| Compound | Space group | System | Method | Remark | Result |
|---|---|---|---|---|---|
| BeZrB | - | (11-20) film, about 8 Å thick (on the ordered crystal's own axes), with Mg for the outermost Be | DFT-PBEsol | - | avg. NN distance rNN 2.107 Å; thickness d from the bottommost to the topmost atom 8.850 Å; minimum distance d_min from a substitution site to any atom in the rest of the slab 2.254 Å |
| HfZrSi4 | Pmma | (100) surface, 3.7 Å film | DFT-PBE | - | avg. NN distance rNN 2.497 Å; z_max − z_min of the slab's atomic positions 2.226 Å; minimum nearest-neighbour distance 2.360 Å |
| C40 CrSi2 | - | (0001) surface, 10.6 Å slab | DFT-PBE | doubtful | avg. NN distance rNN 2.407 Å; z_max − z_min of the slab's atomic positions 8.584 Å; minimum nearest-neighbour distance 2.339 Å |
| rock-salt TaC | Fm-3m | (001) surface, 9.0 Å film | DFT-PBE | - | avg. NN distance rNN 2.142 Å; z_max − z_min of the slab's atomic positions 6.826 Å; minimum nearest-neighbour distance 2.051 Å |
| Ni4GeSi | Pmn21 | (100) surface, 3.7 Å film | DFT-PBEsol | - | avg. NN distance rNN 2.359 Å; z_max − z_min of the slab's atomic positions 2.404 Å; minimum nearest-neighbour distance 2.291 Å |
| BFe | Cmcm | (0 0 1) surface, 4.4 Å slab | DFT-PBEsol | - | avg. NN distance rNN 1.928 Å; z_max − z_min of the slab's atomic positions 2.893 Å; minimum nearest-neighbour distance 1.799 Å |
| tetragonal BaPbO3 | I4/mcm | (100) surface, 9.0 Å film | DFT-PBEsol | - | avg. NN distance rNN 2.217 Å; z_max − z_min of the slab's atomic positions 8.182 Å; minimum nearest-neighbour distance 2.027 Å |
| ferroelectric orthorhombic HfO2 | - | (1 0 0) surface, 10.5 Å slab | DFT-PBE | - | avg. NN distance rNN 2.019 Å; z_max − z_min of the slab's atomic positions 10.28 Å; minimum nearest-neighbour distance 1.973 Å |
| AlCo2Fe | P4/mmm | (1 1 0) surface, 6.1 Å slab | DFT-PBE | - | avg. NN distance rNN 2.428 Å; z_max − z_min of the slab's atomic positions 4.330 Å; minimum nearest-neighbour distance 2.404 Å |
| Nb2WMo3 | Cmm2 | (010) surface, 4.5 Å film | DFT-PBEsol | - | avg. NN distance rNN 2.565 Å; z_max − z_min of the slab's atomic positions 2.363 Å; minimum nearest-neighbour distance 2.451 Å |
| CHf4N3 | C2/m | (0 1 0) surface, 8.1 Å slab | DFT-PBE | - | avg. NN distance rNN 2.181 Å; z_max − z_min of the slab's atomic positions 6.479 Å; minimum nearest-neighbour distance 2.121 Å |
| ordered In2S2.5Se0.5 | C2 | (1 0 0) surface, 4.9 Å slab | DFT-PBE | - | avg. NN distance rNN 2.594 Å; z_max − z_min of the slab's atomic positions 3.314 Å; minimum nearest-neighbour distance 2.558 Å |